Simulation summary

Compound & Space group & Theory & Cell volume per atom [Å^3/atom] \\
\hline
ZrCaCs$_2$Te$_4$ & P2/m, No. 10 & DFT-r2SCAN & 38.6 \\